Calculated properties

At the DFT (r2SCAN) level, ScAu₂Zn (space group Fm-3m) shows a G-modulus of 22.5 GPa, a Young's modulus of 63.5 GPa, a Poisson's ratio of 0.41, a density of 12 g cm⁻³, an incompressibility K of 122 GPa and a universal anisotropy factor AU of 1.2.
At the r2SCAN+rVV10 level, C₁₈H₁₂N₂O₆ (space group P-1) shows an avg. Bader charge (C) of 0.14 e, an avg. Bader charge (H) of 0.11 e, an avg. Bader charge (O) of -0.74 e and an avg. Bader charge (N) of 0.33 e.
According to r2SCAN+U shifted to the HSE06 gap, Cd₂NiPaO₆ (space group C2/m) has a refractive index extrapolated to infinite wavelength of 2.27, a clamped-ion dielectric permittivity ε(∞) of 5.16, a 589 nm refractive index of 2.43, a long-wavelength Δn of 0.189, a birefringence at 589 nm of 0.261 and a photon energy hν at the 1 per micron onset of direct absorption of 2.32 eV.
According to DFT (r2SCAN), CrCoNiGa (space group F-43m) has a real permittivity ε′ at 633 nm of 16 and an imaginary dielectric function ε2(633 nm) of 32.